First-principles data

SbGaNP (Pm, monoclinic), -0.75% uniaxial strain along [001] / GGA-PBEsol / maximum distance from N to its first-shell neighbors 2.322 Å / mean transverse strain ε_trans 0.230 %